amorphous InGaZnO4 quenched at 270 K/ps, Zn atom (bonded to 4 O; to 5 O without the defect; 2.57 Å from the defect) at an O vacancy (charge 0; the missing O was bonded to 2 In and 2 Zn; nearest metals Zn at 1.7 Å, In at 1.9 Å, In at 2.1 Å, Zn at 2.6 Å and Zn at 3.2 Å) by HSE06 on r2SCAN geometries (remark: such values missed their lab check; a learned potential made the glass) => quadrupole coupling C_Q of ⁶⁷Zn -16.2 MHz